Computed values

Q: What does DFT-r2SCAN give for an H atom (neighbours Ga at 1.70 Å (which has 4 O), In at 1.86 Å (5 O); nearest O at 2.41 and 2.48 Å; H at 1.90 Å) at an O vacancy holding two H (charge 0; as two H on metals; the missing O was bonded to 2 In, 1 Ga and 1 Zn; nearest metals Zn at 2.1 Å, In at 2.2 Å, Ga at 2.3 Å, In at 2.4 Å and In at 3.3 Å) in amorphous In-Ga-Zn oxide (In:Ga:Zn = 1:2:1) (remark: such values missed their lab check, which had only other elements; a learned potential made the glass)?
A: The C_Q(²H) is 0.059 MHz and the η<sub>Q</sub> is 0.53.

Task: estimate the LAK on r2SCAN geometries result for an H atom (neighbours In at 1.85 Å (which has 5 O), In at 2.10 Å (4 O); nearest O at 2.49 and 2.51 Å) at an O vacancy holding one H (charge -1; as H on metal; the missing O was bonded to 3 In and 1 Zn; nearest metals In at 2.0 Å, Zn at 2.2 Å, In at 2.3 Å, In at 2.3 Å and Ga at 3.0 Å) in amorphous In-Ga-Zn oxide (In:Ga:Zn = 3:1:1) (remark: such values missed their lab check, which had only other elements; a learned potential made the glass; it may ionize in a larger cell; metals trap two of the electrons, and in HSE06 such forms are almost never as stable as charge +1; includes a lasting rearrangement of the glass).
Answer: C_Q(²H) 0.040 MHz and η<sub>Q</sub> 0.58

Task: estimate the DFT-r2SCAN result for an H atom (of a hydroxyl; nearest O at 0.975 and 1.91 Å; its O has In at 2.09 Å (which has 6 O), Zn at 2.12 Å (4 O), In at 2.34 Å (5 O)) at interstitial H (charge -1; as a hydroxyl; nearest metals Zn at 2.4 Å, In at 2.4 Å, Zn at 2.4 Å, In at 2.5 Å and Zn at 2.9 Å) in amorphous indium gallium zinc oxide with an atomic ratio of In:Ga:Zn = 5:1:6 (remark: such values missed their lab check, which had only other elements; a learned potential made the glass; the structure isn't a minimum in HSE06; it may ionize in a larger cell; metals trap two of the electrons, and in HSE06 such forms are almost never as stable as charge +1).
Answer: C_Q(²H) 0.266 MHz and η<sub>Q</sub> 0.01

Task: estimate the LAK on r2SCAN geometries result for an H atom (neighbours In at 1.82 Å (which has 4 O), Ga at 1.85 Å (4 O); nearest O at 2.43 and 2.45 Å) at interstitial H (charge -1; as H on metal; nearest metals In at 1.8 Å, Ga at 1.9 Å, In at 2.5 Å, Zn at 2.6 Å and In at 3.2 Å) in amorphous indium gallium zinc oxide with an atomic ratio of In:Ga:Zn = 2:3:1 (remark: such values missed their lab check, which had only other elements; a learned potential made the glass; usually not the lowest form at this charge).
Answer: C_Q(²H) 0.058 MHz and η<sub>Q</sub> 0.46

Task: estimate the LAK on r2SCAN geometries result for an H atom (of a hydroxyl; nearest O at 0.970 and 2.04 Å; its O has Zn at 1.96 Å (which has 5 O), Zn at 2.08 Å (4 O)) at interstitial H (charge -1; as a hydroxyl; nearest metals Ga at 2.5 Å, Zn at 2.6 Å, Zn at 2.8 Å, Zn at 2.8 Å and Ga at 3.1 Å) in amorphous gallium-zinc oxide (1:1 Ga:Zn) (remark: such values missed their lab check, which had only other elements; a learned potential made the glass; metals trap two of the electrons; includes a lasting rearrangement of the glass).
Answer: C_Q(²H) 0.278 MHz and η<sub>Q</sub> 0.08

Task: estimate the LAK on r2SCAN geometries result for an H atom (of a hydroxyl; nearest O at 1.016 and 1.61 Å; its O has Zn at 1.88 Å (which has 4 O), In at 2.13 Å (5 O)) at interstitial H (charge +1; as a hydroxyl; nearest metals Zn at 2.3 Å, In at 2.7 Å, Zn at 2.8 Å, In at 2.9 Å and Zn at 3.0 Å) in amorphous In-Zn oxide (In:Zn = 1:2) (remark: such values missed their lab check, which had only other elements; a learned potential made the glass; includes a lasting rearrangement of the glass).
Answer: C_Q(²H) 0.154 MHz and η<sub>Q</sub> 0.08

Task: estimate the HSE06 on r2SCAN geometries result for an H atom (of a hydroxyl; nearest O at 0.975 and 2.02 Å; its O has Ga at 2.10 Å (which has 5 O), In at 2.19 Å (6 O), In at 2.28 Å (6 O)) at interstitial H (charge +1; as a hydroxyl; nearest metals In at 2.5 Å, Ga at 2.7 Å, In at 2.7 Å, In at 2.8 Å and Ga at 2.9 Å) in amorphous indium-gallium oxide (1:1 In:Ga) (remark: such values missed their lab check, which had only other elements; a learned potential made the glass).
Answer: C_Q(²H) 0.265 MHz and η<sub>Q</sub> 0.01

Task: estimate the LAK on r2SCAN geometries result for an H atom (of a hydroxyl; nearest O at 1.004 and 1.60 Å; its O has In at 2.24 Å (which has 6 O), In at 2.28 Å (5 O), In at 2.33 Å (6 O)) at interstitial H (charge +1; as a hydroxyl; nearest metals In at 2.6 Å, In at 2.6 Å, In at 2.6 Å, In at 2.8 Å and In at 3.2 Å) in amorphous indium-gallium oxide (3:1 In:Ga) (remark: such values missed their lab check, which had only other elements; a learned potential made the glass; includes a lasting rearrangement of the glass).
Answer: C_Q(²H) 0.178 MHz and η<sub>Q</sub> 0.04